## o-Hf0.5Zr0.5O2(100)/a-SiO2 heterostructure, Si atom (bonded to 3 O at 1.60 to 1.75 Å and 1 Hf at 2.96 Å; 1.3 Å from the defect's centre; 0.2 Å into the amorphous SiO2 from the interface) at an O vacancy (charge 0; 0.4 Å into the orthorhombic Hf0.5Zr0.5O2 from the interface) in a stack
r2SCAN ΔSCF on HSE06 geometries results
remark: atoms' shifts narrowly missed their lab check; one small model of the interface; the alloy is an ordered stand-in; the frozen core made Si's shifts 12% too large in test molecules
EB − ⟨EB⟩ for Si 2p (average taken inside the amorphous SiO2 without the defect): -1.39 eV

## heterostructure of SiO2 on 4H-SiC with (1-100) substrate orientation, Si atom (bonded to 2 O at 1.63 to 1.69 Å and 1 C at 2.15 Å; 2.6 Å from the defect's centre; 1.5 Å into the amorphous SiO2 from the interface) at interstitial C (charge 0; 0.9 Å into the 4H-SiC from the interface) in a stack
PBEsol ΔSCF on HSE06 geometries results
remark: atoms' shifts narrowly missed their lab check; one small model of the interface; includes a wider rearrangement of the stack; atoms move off their sites; the frozen core made Si's shifts 12% too large in test molecules; includes this model's interface dipole
Si 2p BE shift (reference: mean peak position inside defect-free 4H-SiC): -0.01 eV
Si 2p binding energy shift due to initial-state effects, relative to the line averaged over the 4H-SiC interior before the defect is introduced: -0.29 eV
final-state (FS) part of the silicon 2p photoemission line shift from the interior average of the 4H-SiC in the absence of the defect: 0.28 eV

## Si3N4 on Si(001), Si atom (bonded to 4 Si at 2.35 to 2.42 Å; 2.3 Å from the defect's centre; 7.8 Å into the Si from the other interface) at a Si vacancy (charge -1; spin moment 1 μB; 9.3 Å into the Si from the interface) in a stack
r2SCAN ΔSCF on HSE06 geometries results
remark: atoms' shifts narrowly missed their lab check; one small model of the interface; the mean of any spin-split line; the frozen core made Si's shifts 12% too large in test molecules
silicon 2p core-electron binding energy relative to its average inside the Si with the defect absent: -0.34 eV

## HfO2/Si(001) interface, Si atom (bonded to 1 O at 1.64 Å and 3 Si at 2.33 to 2.42 Å; bonded to the added O; 0.7 Å into the Si from the interface) at a Si dangling bond (backed by three Si) with added OH (charge 0; 0.5 Å into the amorphous HfO2 from the interface) in a stack
r2SCAN ΔSCF on HSE06 geometries results
remark: atoms' shifts narrowly missed their lab check; one small model of the interface; the frozen core made Si's shifts 12% too large in test molecules
Si 2p core-level shift (CLS) referenced to the same atom in the defect-free cell: 0.58 eV

## SiO2 on Si0.75Ge0.25(001) strained to Si, Si atom (bonded to 3 O at 1.63 to 1.65 Å and 1 Si at 2.47 Å; 1.4 Å from the defect's centre; 5.9 Å into the amorphous SiO2 from the other interface) at an O vacancy (charge 0; 5.6 Å into the amorphous SiO2 from the interface) in a stack
HSE06 ΔSCF results
remark: atoms' shifts narrowly missed their lab check; one small model of the interface; the alloy is an ordered stand-in; the frozen core made Si's shifts 12% too large in test molecules; includes this model's interface dipole
Si 2p core-level shift relative to the mean binding energy inside defect-free Si0.75Ge0.25: 3.58 eV

## GaN with SiO2 films on its polar faces, Si atom (bonded to 3 O at 1.62 to 1.64 Å and 1 Si at 2.39 Å; 1.7 Å from the defect's centre; 4.3 Å into the amorphous SiO2 from the interface at the N face (000-1) of GaN) at an O vacancy (charge 0; 2.7 Å into the amorphous SiO2 from the interface at the N face (000-1) of GaN) in a stack
r2SCAN ΔSCF on HSE06 geometries results
remark: atoms' shifts narrowly missed their lab check; one small model of the interface; the frozen core made Si's shifts 12% too large in test molecules
Si 2p core-level shift (CLS) referenced to the same atom in the defect-free cell: -0.66 eV

## Al2O3 on SiO2 (both amorphous), Si atom (bonded to 4 O at 1.58 to 1.65 Å; 3.1 Å from the defect's centre; 6.1 Å into the amorphous SiO2 from the other interface) at an O vacancy (charge +2; 4.8 Å into the amorphous SiO2 from the interface) in a stack
PBEsol ΔSCF on HSE06 geometries results
remark: atoms' shifts narrowly missed their lab check; one small model of the interface; atoms move off their sites; the frozen core made Si's shifts 12% too large in test molecules
Si 2p core-level shift (CLS) referenced to the same atom in the defect-free cell: 1.00 eV
initial-state Si 2p binding energy shift relative to the same atom in the defect-free structure: 0.98 eV
contribution of final-state screening to the silicon 2p XPS shift compared with the same atom without the defect: 0.02 eV

## amorphous SiO2 layer between (001)-oriented TiN electrodes with an additional 1.7 oxygen atoms per square nanometre, Si atom (bonded to 3 O at 1.66 to 1.74 Å and 1 Ti at 2.78 Å; 1.2 Å from the defect's centre; 2.6 Å into the amorphous SiO2 from the electrode's outer plane) at an O vacancy (1.9 Å into the amorphous SiO2 from the electrode's outer plane) in a stack
r2SCAN ΔSCF results
remark: atoms' shifts narrowly missed their lab check; one small model of the interface; the frozen core made Si's shifts 12% too large in test molecules
Si 2p core-level shift (CLS) referenced to the same atom in the defect-free cell: -1.48 eV

## β-silicon nitride, Ge_Si-V_N complex, charge +3, on the N site with 3 Si at 1.73 Å, atom: Si with 3 N at 1.66 Å, 2.4 Å from the defect
r2SCAN ΔSCF results
remark: such values missed their lab check; the frozen core may make Si's shifts 10 to 20% too large
Si 2p binding energy shift with respect to the pristine bulk: 2.09 eV
initial-state Si 2p binding-energy shift with respect to the pristine crystal: 2.21 eV
final-state contribution to the Si 2p core-level shift relative to the perfect crystal: -0.12 eV

## heteroepitaxial Si0.5Ge0.5 on Si(001) constrained to the substrate's in-plane lattice constant, Si atom (bonded to 4 Si at 2.34 to 2.60 Å; 2.1 Å from the defect's centre; 7.7 Å into the Si0.5Ge0.5 from the other interface) at a Ge vacancy (charge -2; 7.8 Å into the Si0.5Ge0.5 from the interface) in a stack
PBEsol ΔSCF on HSE06 geometries results
remark: atoms' shifts narrowly missed their lab check; one small model of the interface; the frozen core made Si's shifts 12% too large in test molecules
Si 2p core-level shift (CLS) referenced to the same atom in the defect-free cell: -0.59 eV
initial-state Si 2p binding energy shift relative to the same atom in the defect-free structure: -0.43 eV
contribution of final-state screening to the silicon 2p XPS shift compared with the same atom without the defect: -0.16 eV

## Al0.25Ga0.75N with Si3N4 films on its polar faces, Si atom (bonded to 3 N at 1.76 to 1.83 Å and 1 Si at 2.58 Å; 1.3 Å from the defect's centre; 3.3 Å into the amorphous Si3N4 from the interface at the N face (000-1) of Al0.25Ga0.75N) at an N vacancy (charge +1; 4.0 Å into the amorphous Si3N4 from the interface at the N face (000-1) of Al0.25Ga0.75N) in a stack
r2SCAN ΔSCF on HSE06 geometries results
remark: atoms' shifts narrowly missed their lab check; one small model of the interface; the frozen core made Si's shifts 12% too large in test molecules
Si 2p core-level shift (CLS) referenced to the same atom in the defect-free cell: 0.50 eV

## film of HfO2 on SiO2-covered Si(001), Si atom (bonded to 1 O at 1.68 Å and 3 Si at 2.39 to 2.54 Å; 1.3 Å from the defect's centre; 0.4 Å into the Si from the Si/SiO2 interface at the channel's lower face) at an O vacancy (charge 0; 0.2 Å into the Si from the Si/SiO2 interface at the channel's lower face) in a stack
HSE06 ΔSCF results
remark: atoms' shifts narrowly missed their lab check; one small model of the interface; the frozen core made Si's shifts 12% too large in test molecules
Si 2p core-level shift (CLS) referenced to the same atom in the defect-free cell: -0.68 eV

## SiO2 on Si(001), Si atom (bonded to 3 O at 1.61 to 1.62 Å and 1 B at 2.09 Å; bonded to the added B; 0.3 Å into the Si from the interface) at a Si dangling bond (backed by three Si, a model of the Pb1 centre) with B in place of the Si (charge 0; 1.1 Å into the Si from the interface) in a stack
PBEsol ΔSCF on HSE06 geometries results
remark: atoms' shifts narrowly missed their lab check; one small model of the interface; the frozen core made Si's shifts 12% too large in test molecules
Si 2p core-level shift (CLS) referenced to the same atom in the defect-free cell: -0.17 eV
initial-state Si 2p binding energy shift relative to the same atom in the defect-free structure: -0.18 eV
contribution of final-state screening to the silicon 2p XPS shift compared with the same atom without the defect: 0.01 eV

## HfO2/SiO2 on s-Si0.75Ge0.25(001) (pseudomorphic to Si), Si atom (bonded to 1 O at 1.62 Å, 1 F at 1.64 Å and 2 Si at 2.34 to 2.38 Å; bonded to the added F; 0.4 Å into the Si0.75Ge0.25 from the Si0.75Ge0.25/SiO2 interface at the channel's upper face) at an O vacancy with added 2 F (charge 0; 0.2 Å into the Si0.75Ge0.25 from the Si0.75Ge0.25/SiO2 interface at the channel's upper face) in a stack
PBEsol ΔSCF on HSE06 geometries results
remark: atoms' shifts narrowly missed their lab check; one small model of the interface; the alloy is an ordered stand-in; the frozen core made Si's shifts 12% too large in test molecules
Si 2p core-level shift relative to the mean binding energy inside defect-free Si0.75Ge0.25: 2.02 eV
Si 2p ΔBE (initial-state part, ref. mean BE inside Si0.75Ge0.25 without the defect): 1.32 eV
final-state shift ΔE_fin(Si 2p) relative to the defect-free Si0.75Ge0.25 interior mean: 0.70 eV

## Hf0.5Zr0.5O2/SiO2 on Si(001), Si atom (bonded to 3 O at 1.69 to 1.78 Å and 1 Zr at 3.26 Å; 1.3 Å from the defect's centre; 0.7 Å into the amorphous SiO2 from the SiO2/Hf0.5Zr0.5O2 interface nearest the channel's lower face) at an O vacancy (charge 0; 0.1 Å into the amorphous Hf0.5Zr0.5O2 from the SiO2/Hf0.5Zr0.5O2 interface nearest the channel's lower face) in a stack
r2SCAN ΔSCF on HSE06 geometries results
remark: atoms' shifts narrowly missed their lab check; one small model of the interface; a final state kept from drawing electrons into an empty level; the frozen core made Si's shifts 12% too large in test molecules; includes this model's interface dipole
silicon 2p core-electron binding energy relative to its average inside the Si with the defect absent: 2.70 eV

## cubic boron arsenide, Si_As-H_i complex, charge 0, atom: Si with 1 H at 1.58 Å and 3 B at 1.98 to 2.00 Å, part of the defect
r2SCAN ΔSCF results
remark: such values missed their lab check; one k-point can split like atoms by about 0.3 eV; the frozen core may make Si's shifts 10 to 20% too large
Si 2p core-level binding energy shift relative to substitutional Si on the B site in charge state +1: -0.99 eV
initial-state contribution to the Si 2p core-level shift relative to substitutional Si on the B site in charge state +1: -1.33 eV
final-state contribution to the Si 2p core-level shift relative to Si on the B site in charge state +1: 0.34 eV